Computed values

gaseous SI, name: sulfur monoiodide | ωB97M-V//ωB97X-D3(BJ) | S 3p character of the excess-electron orbital in the relaxed anion 82 % | I 5p character of the excess-electron orbital in the relaxed anion 17 % | RMS radius of the excess-electron orbital in the relaxed anion 1.7 Å
gaseous CS2, name: carbon disulfide | ωB97M-V//ωB97X-D3(BJ) | S 3p character of the excess-electron orbital in the relaxed anion 50 % | C 2p character of the excess-electron orbital in the relaxed anion 34 % | C 2s character of the excess-electron orbital in the relaxed anion 6 % | proportion of the additional electron's orbital in the relaxed negative ion not described by the free atoms' occupied shells 10 % | RMS radius of the excess-electron orbital in the relaxed anion 2.0 Å